## Al<sub>2</sub>AuCa (Cmcm, no. 63), (001) slab, 14.0 Å film
r²SCAN+SOC results
remark: doubtful: it includes the strain energy of another functional's geometry
surface energy: 1.38 J/m²

## CaY2Ru (P4/mmm), (110) surface, 4.8 Å film
HSE06 results
remark: doubtful: it includes the strain energy of another functional's geometry
surface energy: 0.93 J/m²

## Nb<sub>2</sub>SnBaO<sub>8</sub> (C2/m, no. 12), (110) slab, 10.0 Å film
PBEsol results
surface energy: 0.69 J/m²

## GaAu<sub>2</sub>Sb (I-42d, no. 122), (110) slab, 11.2 Å film
r²SCAN results
remark: doubtful: it includes the strain energy of another functional's geometry
surface energy: 0.46 J/m²

## Cd3O2Cl2 (P21/c), (001) surface, 14.9 Å film
r²SCAN results
surface energy: 0.71 J/m²

## BiCuTlCl<sub>6</sub> (C2, no. 5), (100) slab, 13.8 Å film
LDA results
remark: doubtful: it includes the strain energy of another functional's geometry
surface energy: 0.30 J/m²

## GaRh<sub>2</sub>CaSi (I4mm, no. 107), (100) slab, 8.2 Å film
SevenNet-l3i5 (machine-learned potential) results
surface energy: 1.24 J/m²

## Rb (I4/mmm, no. 139), (001) slab, 5.3 Å film
r²SCAN+SOC results
surface energy: 0.10 J/m²

## Zr3RhGa5 (P-62m), (10-10) surface, 17.2 Å film
PBEsol results
surface energy: 1.67 J/m²

## PdAu2 (R-3m), (10-11) surface, 6.1 Å film
r²SCAN results
surface energy: 1.36 J/m²

## In<sub>5</sub>AgAu<sub>3</sub> (I-4m2, no. 119), (100) slab, 6.9 Å film
PET-OMat-S (machine-learned potential) results
surface energy: 0.52 J/m²

## Ca<sub>5</sub>Se<sub>4</sub>Te (I4/m, no. 87), (001) slab, 11.9 Å film
optB86b-vdW results
remark: doubtful: it includes the strain energy of another functional's geometry
surface energy: 0.52 J/m²

## GaIr<sub>3</sub>Hf<sub>3</sub>Ge<sub>2</sub> (P-62m, no. 189), (10-10) slab, 22.5 Å film
r²SCAN+D3(BJ)-ATM results
remark: doubtful: it includes the strain energy of another functional's geometry
surface energy: 2.82 J/m²

## Zr<sub>7</sub>Hf<sub>2</sub> (P-62m, no. 189), (10-10) slab, 14.9 Å film
HSE06 results
remark: doubtful: it includes the strain energy of another functional's geometry
surface energy: 1.88 J/m²

## RuAsSe (P2<sub>1</sub>/c, no. 14), (110) slab, 8.2 Å film
HSE06 results
remark: doubtful: it includes the strain energy of another functional's geometry
surface energy: 1.32 J/m²

## Sn<sub>4</sub>FeMn (I422, no. 97), (100) slab, 9.7 Å film
PET-OMat-S (machine-learned potential) results
surface energy: 0.87 J/m²

## SnWS<sub>3</sub>Se (Imm2, no. 44), (110) slab, 10.2 Å film
MACE-MPA-0 (machine-learned potential) results
surface energy: 0.25 J/m²

## SnPbMgSe<sub>3</sub> (P3m1, no. 156), (11-20) slab, 10.3 Å film
PBEsol results
surface energy: 0.47 J/m²

## CuAg<sub>5</sub> (Cm, no. 8), (010) slab, 8.5 Å film
PET-MAD-S 1.6 (machine-learned potential) results
surface energy: 1.12 J/m²

## AgPdPtB (R3m, no. 160), (11-20) slab, 4.6 Å film
HSE06 results
remark: doubtful: it includes the strain energy of another functional's geometry
surface energy: 1.42 J/m²

## NbTiHfN<sub>3</sub> (P3m1, no. 156), (11-20) slab, 6.2 Å film
HSE06 results
remark: doubtful: it includes the strain energy of another functional's geometry
surface energy: 2.59 J/m²

## Mg4Ag5Bi (P4/mmm), (110) surface, 4.8 Å film
PBEsol results
surface energy: 0.78 J/m²

## Ga<sub>3</sub>CoLa<sub>3</sub>Ge<sub>2</sub> (P-62m, no. 189), (10-10) slab, 18.6 Å film
SOGGA results
remark: doubtful: it includes the strain energy of another functional's geometry
surface energy: 1.04 J/m²

## Zn<sub>2</sub>HgS<sub>3</sub> (P3m1, no. 156), (11-20) slab, 5.8 Å film
PET-OMat-S+D3(BJ) (machine-learned potential) results
surface energy: 0.54 J/m²